* Pd3NiSi4 [Pm], neutral Pd vacancy (site 3 of 3), 32-atom cell: rev-vdW-DF2 density of states within about 0.4 eV of the Fermi level 0.293 states/eV per atom
* La2Pt4Al3Si [No. 115], Au incorporated on the Pt sublattice (site 1 of 3), 1 in every 16 substituted: DFT-PBEsol density of states within about 0.4 eV of the Fermi level 0.602 states/eV per atom